Computed values

1. GaAlS3 in Cc, No. 9: WC electron band mass 0.31 m₀